WReS₂Se₂ (P-6m2)
functional: DFT (LDA)
remark: doubtful: it includes the strain energy of another functional's geometry
formation energy from the elements: -0.57 eV/atom